Relaxed structures from a DFT study of Al(CH3CH(CH2)CH3)F2 adsorbed on Al-terminated D023-ZrAl3(110)

They can include metastable forms and reference structures, such as a clean host or a free molecule. Learned potentials proposed many of the starting structures, and made any amorphous part.

A slab (Al67C4F2H9Zr18), relaxed in rev-vdW-DF2 with the first 48 atoms held:
100
Lattice="12.1265 0 0 -0.2084 12.1247 0 0 0 27.5" pbc="T T F"
Al 6.063 0 6
Al 0.993 1.01 6
Al 8.05 2.021 6
Al 2.979 3.031 6
Al 10.036 4.042 6
Al 4.966 5.052 6
Al -0.104 6.062 6
Al 6.952 7.073 6
Al 1.882 8.083 6
Al 8.938 9.094 6
Al 3.869 10.104 6
Al 10.925 11.114 6
Al 3.529 0.505 7.417
Zr 10.662 1.439 7.417
Zr 5.437 2.602 7.417
Al 0.444 3.537 7.417
Al 7.502 4.546 7.417
Zr 2.508 5.481 7.417
Zr 9.41 6.644 7.417
Al 4.416 7.579 7.417
Al 11.474 8.588 7.417
Zr 6.481 9.523 7.417
Zr 1.256 10.685 7.417
Al 8.389 11.62 7.417
Al 6.063 0 8.834
Al 0.993 1.01 8.834
Al 8.05 2.021 8.834
Al 2.979 3.031 8.834
Al 10.036 4.042 8.834
Al 4.966 5.052 8.834
Al -0.104 6.062 8.834
Al 6.952 7.073 8.834
Al 1.882 8.083 8.834
Al 8.938 9.094 8.834
Al 3.869 10.104 8.834
Al 10.925 11.114 8.834
Zr 3.451 0.581 10.25
Al 10.584 1.516 10.25
Al 5.515 2.525 10.25
Zr 0.522 3.46 10.25
Zr 7.423 4.623 10.25
Al 2.43 5.558 10.25
Al 9.488 6.567 10.25
Zr 4.495 7.502 10.25
Zr 11.396 8.665 10.25
Al 6.403 9.599 10.25
Al 1.334 10.608 10.25
Zr 8.467 11.543 10.25
Al 8.054 2.019 11.576
Al 10.038 4.045 11.628
Al -0.102 6.058 11.553
Al 1.879 8.087 11.578
Al 3.872 10.107 11.586
Al 5.854 12.118 11.583
Al 1 1.031 11.727
Al 2.957 3.012 11.723
Al 4.967 5.053 11.698
Al 6.942 7.056 11.717
Al 8.948 9.111 11.71
Al 10.912 11.11 11.72
Zr 5.438 2.579 13.036
Zr 2.494 5.493 13.045
Zr 9.439 6.65 13.047
Zr 1.272 10.689 13.043
Zr 10.642 1.457 13.063
Zr 6.485 9.511 13.071
Al 7.445 4.602 13.336
Al 3.46 0.569 13.423
Al 0.463 3.507 13.445
Al 11.425 8.681 13.362
Al 8.446 11.564 13.399
Al 4.505 7.49 13.483
Al 8.029 1.996 14.219
Al -0.089 6.111 14.178
Al 1.895 8.095 14.221
Al 3.873 10.099 14.239
Al 5.848 12.11 14.236
Al 9.974 4.02 14.394
Al 0.994 1.034 14.548
Al 2.955 3.022 14.541
Al 4.957 5.006 14.486
Al 8.948 9.118 14.505
Al 10.92 11.112 14.537
Al 6.979 7.05 14.641
Al 9.396 6.397 15.987
F 9.634 4.565 16.179
F 7.57 6.545 16.358
H -0.125 7.976 16.497
H 0.112 5.496 16.953
C 10.218 7.323 17.524
C 11.735 7.569 17.498
H 1.472 6.422 17.627
H 9.69 8.295 17.597
C 0.384 6.265 17.699
H 9.947 6.775 18.449
H 11.651 9.573 18.36
C 0.043 8.617 18.528
H 1.128 8.804 18.48
H 0.163 5.838 18.691
H 11.928 8.278 19.548

A slab (Al67C4F2H9Zr18), relaxed in rev-vdW-DF2 with the first 48 atoms held:
100
Lattice="12.1265 0 0 -0.2084 12.1247 0 0 0 27.5" pbc="T T F"
Al 6.063 0 6
Al 0.993 1.01 6
Al 8.05 2.021 6
Al 2.979 3.031 6
Al 10.036 4.042 6
Al 4.966 5.052 6
Al -0.104 6.062 6
Al 6.952 7.073 6
Al 1.882 8.083 6
Al 8.938 9.094 6
Al 3.869 10.104 6
Al 10.925 11.114 6
Al 3.529 0.505 7.417
Zr 10.662 1.439 7.417
Zr 5.437 2.602 7.417
Al 0.444 3.537 7.417
Al 7.502 4.546 7.417
Zr 2.508 5.481 7.417
Zr 9.41 6.644 7.417
Al 4.416 7.579 7.417
Al 11.474 8.588 7.417
Zr 6.481 9.523 7.417
Zr 1.256 10.685 7.417
Al 8.389 11.62 7.417
Al 6.063 0 8.834
Al 0.993 1.01 8.834
Al 8.05 2.021 8.834
Al 2.979 3.031 8.834
Al 10.036 4.042 8.834
Al 4.966 5.052 8.834
Al -0.104 6.062 8.834
Al 6.952 7.073 8.834
Al 1.882 8.083 8.834
Al 8.938 9.094 8.834
Al 3.869 10.104 8.834
Al 10.925 11.114 8.834
Zr 3.451 0.581 10.25
Al 10.584 1.516 10.25
Al 5.515 2.525 10.25
Zr 0.522 3.46 10.25
Zr 7.423 4.623 10.25
Al 2.43 5.558 10.25
Al 9.488 6.567 10.25
Zr 4.495 7.502 10.25
Zr 11.396 8.665 10.25
Al 6.403 9.599 10.25
Al 1.334 10.608 10.25
Zr 8.467 11.543 10.25
Al 6.059 0 11.587
Al 8.053 2.022 11.586
Al 10.034 4.038 11.586
Al -0.105 6.065 11.583
Al 1.886 8.086 11.567
Al 3.867 10.102 11.571
Al 1.006 1.021 11.711
Al 2.98 3.034 11.697
Al 4.985 5.074 11.724
Al 6.933 7.055 11.724
Al 8.937 9.094 11.7
Al 10.914 11.1 11.713
Zr 5.46 2.601 13.04
Zr 2.497 5.506 13.039
Zr 9.413 6.621 13.04
Zr 6.457 9.533 13.045
Zr 10.669 1.433 13.064
Zr 1.254 10.687 13.088
Al 3.454 0.601 13.381
Al 0.514 3.482 13.435
Al 7.439 4.608 13.413
Al 4.466 7.53 13.421
Al 11.38 8.659 13.39
Al 8.445 11.552 13.438
Al 6.06 0.01 14.236
Al 8.062 2.02 14.239
Al 10.039 4.03 14.239
Al 12.016 6.064 14.229
Al 1.858 8.081 14.21
Al 3.872 10.138 14.207
Al 3.011 3.07 14.48
Al 4.979 5.076 14.545
Al 6.933 7.056 14.546
Al 8.906 9.062 14.485
Al 0.996 1.071 14.604
Al 10.867 11.115 14.608
Al 1.102 10.851 16.047
F 1.335 0.556 16.383
H 2.335 8.097 16.43
F 11.394 10.808 16.387
H -0.084 8.222 17.109
C 2.071 8.419 17.476
C 2.064 9.951 17.517
H 3.105 10.332 17.498
H 0.698 6.735 17.705
C 0.693 7.833 17.788
H 4.152 8.179 18.088
H 3.167 6.704 18.276
C 3.155 7.802 18.363
H 1.637 10.293 18.48
H 0.393 8.094 18.816
H 2.975 8.059 19.419

A slab (Al67C4F2H9Zr18), relaxed in rev-vdW-DF2 with the first 48 atoms held:
100
Lattice="12.1265 0 0 -0.2084 12.1247 0 0 0 27.5" pbc="T T F"
Al 6.063 0 6
Al 0.993 1.01 6
Al 8.05 2.021 6
Al 2.979 3.031 6
Al 10.036 4.042 6
Al 4.966 5.052 6
Al -0.104 6.062 6
Al 6.952 7.073 6
Al 1.882 8.083 6
Al 8.938 9.094 6
Al 3.869 10.104 6
Al 10.925 11.114 6
Al 3.529 0.505 7.417
Zr 10.662 1.439 7.417
Zr 5.437 2.602 7.417
Al 0.444 3.537 7.417
Al 7.502 4.546 7.417
Zr 2.508 5.481 7.417
Zr 9.41 6.644 7.417
Al 4.416 7.579 7.417
Al 11.474 8.588 7.417
Zr 6.481 9.523 7.417
Zr 1.256 10.685 7.417
Al 8.389 11.62 7.417
Al 6.063 0 8.834
Al 0.993 1.01 8.834
Al 8.05 2.021 8.834
Al 2.979 3.031 8.834
Al 10.036 4.042 8.834
Al 4.966 5.052 8.834
Al -0.104 6.062 8.834
Al 6.952 7.073 8.834
Al 1.882 8.083 8.834
Al 8.938 9.094 8.834
Al 3.869 10.104 8.834
Al 10.925 11.114 8.834
Zr 3.451 0.581 10.25
Al 10.584 1.516 10.25
Al 5.515 2.525 10.25
Zr 0.522 3.46 10.25
Zr 7.423 4.623 10.25
Al 2.43 5.558 10.25
Al 9.488 6.567 10.25
Zr 4.495 7.502 10.25
Zr 11.396 8.665 10.25
Al 6.403 9.599 10.25
Al 1.334 10.608 10.25
Zr 8.467 11.543 10.25
Al 6.065 0.004 11.623
Al 8.053 2.016 11.562
Al 10.033 4.044 11.588
Al -0.101 6.065 11.586
Al 1.881 8.077 11.584
Al 3.87 10.103 11.574
Al 0.994 1.012 11.701
Al 2.966 3.012 11.72
Al 4.972 5.065 11.698
Al 6.943 7.071 11.709
Al 8.947 9.116 11.726
Al 10.903 11.097 11.723
Zr 5.467 2.607 13.046
Zr 9.428 6.647 13.042
Zr 1.256 10.663 13.037
Zr 10.65 1.45 13.051
Zr 2.51 5.467 13.07
Zr 6.459 9.543 13.058
Al 3.471 0.562 13.338
Al 7.455 4.639 13.359
Al 4.473 7.521 13.403
Al 11.406 8.651 13.42
Al 8.41 11.589 13.446
Al 0.532 3.449 13.49
Al 8.067 2.071 14.193
Al 10.044 4.054 14.238
Al -0.1 6.056 14.24
Al 1.875 8.066 14.236
Al 3.845 10.075 14.214
Al 5.792 12.093 14.384
Al 0.992 0.969 14.494
Al 4.972 5.07 14.477
Al 6.952 7.081 14.507
Al 8.94 9.117 14.546
Al 10.902 11.101 14.541
Al 3.016 3.007 14.658
Al 5.466 2.328 15.981
F 5.638 0.483 16.16
F 3.656 2.534 16.38
H 7.162 4.859 16.611
H 4.728 5.074 17.254
H 7.518 2.443 17.422
C 6.553 2.985 17.493
C 6.822 4.493 17.604
C 5.548 5.256 17.973
H 5.72 6.344 18.009
H 8.877 4.299 18.318
H 6.087 2.62 18.432
C 7.942 4.809 18.6
H 8.146 5.89 18.649
H 5.18 4.936 18.962
H 7.667 4.469 19.612

A slab (Al67C4F2H9Zr18), relaxed in rev-vdW-DF2 with the first 48 atoms held:
100
Lattice="12.1265 0 0 -0.2084 12.1247 0 0 0 27.5" pbc="T T F"
Al 6.063 0 6
Al 0.993 1.01 6
Al 8.05 2.021 6
Al 2.979 3.031 6
Al 10.036 4.042 6
Al 4.966 5.052 6
Al -0.104 6.062 6
Al 6.952 7.073 6
Al 1.882 8.083 6
Al 8.938 9.094 6
Al 3.869 10.104 6
Al 10.925 11.114 6
Al 3.529 0.505 7.417
Zr 10.662 1.439 7.417
Zr 5.437 2.602 7.417
Al 0.444 3.537 7.417
Al 7.502 4.546 7.417
Zr 2.508 5.481 7.417
Zr 9.41 6.644 7.417
Al 4.416 7.579 7.417
Al 11.474 8.588 7.417
Zr 6.481 9.523 7.417
Zr 1.256 10.685 7.417
Al 8.389 11.62 7.417
Al 6.063 0 8.834
Al 0.993 1.01 8.834
Al 8.05 2.021 8.834
Al 2.979 3.031 8.834
Al 10.036 4.042 8.834
Al 4.966 5.052 8.834
Al -0.104 6.062 8.834
Al 6.952 7.073 8.834
Al 1.882 8.083 8.834
Al 8.938 9.094 8.834
Al 3.869 10.104 8.834
Al 10.925 11.114 8.834
Zr 3.451 0.581 10.25
Al 10.584 1.516 10.25
Al 5.515 2.525 10.25
Zr 0.522 3.46 10.25
Zr 7.423 4.623 10.25
Al 2.43 5.558 10.25
Al 9.488 6.567 10.25
Zr 4.495 7.502 10.25
Zr 11.396 8.665 10.25
Al 6.403 9.599 10.25
Al 1.334 10.608 10.25
Zr 8.467 11.543 10.25
Al 8.047 2.026 11.553
Al 10.034 4.038 11.627
Al 12.018 6.064 11.576
Al 1.883 8.089 11.583
Al 3.865 10.101 11.586
Al 5.859 12.121 11.578
Al 1.003 1.027 11.718
Al 2.978 3.031 11.698
Al 4.988 5.071 11.723
Al 6.945 7.052 11.727
Al 8.951 9.098 11.72
Al 10.915 11.097 11.71
Zr 10.633 1.434 13.047
Zr 5.451 2.59 13.045
Zr 2.507 5.505 13.036
Zr 6.465 9.519 13.043
Zr 9.43 6.626 13.063
Zr 1.252 10.697 13.071
Al 0.501 3.481 13.336
Al 7.481 4.577 13.445
Al 4.485 7.514 13.423
Al 11.417 8.644 13.399
Al 8.438 11.527 13.362
Al 3.44 0.594 13.483
Al 8.034 1.972 14.178
Al -0.084 6.088 14.219
Al 1.889 8.098 14.236
Al 3.864 10.109 14.239
Al 5.841 12.112 14.22
Al 10.097 4.064 14.393
Al 2.989 3.077 14.486
Al 4.99 5.061 14.542
Al 6.951 7.049 14.548
Al 8.943 9.096 14.537
Al 10.915 11.09 14.505
Al 0.966 1.033 14.641
Al 10.675 1.689 15.987
F 10.438 3.521 16.178
F 0.374 1.538 16.359
H 8.063 0.121 16.492
H 7.837 2.604 16.945
C 8.329 0.528 17.493
C 9.847 0.768 17.524
H 6.471 1.685 17.613
H 10.162 11.918 17.599
C 7.559 1.837 17.69
H 10.117 1.315 18.449
H 8.192 10.651 18.359
H 6.592 11.427 18.471
C 7.677 11.61 18.523
H 7.777 2.263 18.683
H 7.916 11.95 19.544

A slab (Al67C4F2H9Zr18), relaxed in rev-vdW-DF2 with the first 48 atoms held:
100
Lattice="12.1265 0 0 -0.2084 12.1247 0 0 0 27.5" pbc="T T F"
Al 6.063 0 6
Al 0.993 1.01 6
Al 8.05 2.021 6
Al 2.979 3.031 6
Al 10.036 4.042 6
Al 4.966 5.052 6
Al -0.104 6.062 6
Al 6.952 7.073 6
Al 1.882 8.083 6
Al 8.938 9.094 6
Al 3.869 10.104 6
Al 10.925 11.114 6
Al 3.529 0.505 7.417
Zr 10.662 1.439 7.417
Zr 5.437 2.602 7.417
Al 0.444 3.537 7.417
Al 7.502 4.546 7.417
Zr 2.508 5.481 7.417
Zr 9.41 6.644 7.417
Al 4.416 7.579 7.417
Al 11.474 8.588 7.417
Zr 6.481 9.523 7.417
Zr 1.256 10.685 7.417
Al 8.389 11.62 7.417
Al 6.063 0 8.834
Al 0.993 1.01 8.834
Al 8.05 2.021 8.834
Al 2.979 3.031 8.834
Al 10.036 4.042 8.834
Al 4.966 5.052 8.834
Al -0.104 6.062 8.834
Al 6.952 7.073 8.834
Al 1.882 8.083 8.834
Al 8.938 9.094 8.834
Al 3.869 10.104 8.834
Al 10.925 11.114 8.834
Zr 3.451 0.581 10.25
Al 10.584 1.516 10.25
Al 5.515 2.525 10.25
Zr 0.522 3.46 10.25
Zr 7.423 4.623 10.25
Al 2.43 5.558 10.25
Al 9.488 6.567 10.25
Zr 4.495 7.502 10.25
Zr 11.396 8.665 10.25
Al 6.403 9.599 10.25
Al 1.334 10.608 10.25
Zr 8.467 11.543 10.25
Al 6.068 -0.001 11.606
Al 8.049 2.017 11.606
Al 10.033 4.044 11.573
Al -0.102 6.065 11.583
Al 1.88 8.08 11.582
Al 3.868 10.103 11.575
Al 1.002 1.02 11.711
Al 2.974 3.017 11.705
Al 4.986 5.061 11.717
Al 6.94 7.061 11.717
Al 8.949 9.113 11.722
Al 10.904 11.103 11.722
Zr 10.657 1.46 13.048
Zr 9.422 6.651 13.044
Zr 6.463 9.524 13.048
Zr 1.251 10.671 13.043
Zr 5.456 2.579 13.069
Zr 2.516 5.476 13.053
Al 3.471 0.536 13.367
Al 0.521 3.471 13.422
Al 7.464 4.605 13.358
Al 4.481 7.508 13.402
Al 11.4 8.661 13.432
Al 8.392 11.619 13.415
Al 10.082 4.072 14.212
Al -0.094 6.071 14.234
Al 1.875 8.072 14.234
Al 3.844 10.055 14.215
Al 8.13 2.102 14.349
Al 5.784 12.037 14.345
Al 1 1.004 14.52
Al 2.989 3.025 14.524
Al 4.977 5.059 14.533
Al 6.948 7.055 14.539
Al 8.929 9.132 14.541
Al 10.887 11.123 14.541
Al 5.823 2.221 15.981
F 5.849 0.365 16.155
F 7.668 2.274 16.163
H 3.058 3.148 16.775
H 3.436 0.711 17.23
C 5.041 2.96 17.637
H 5.337 4.026 17.694
C 3.517 2.839 17.759
C 3.074 1.398 18.012
H 1.977 1.318 18.052
H 5.519 2.471 18.508
H 3.187 4.84 18.563
H 1.826 3.719 18.834
C 2.924 3.797 18.794
H 3.475 1.043 18.975
H 3.32 3.563 19.795
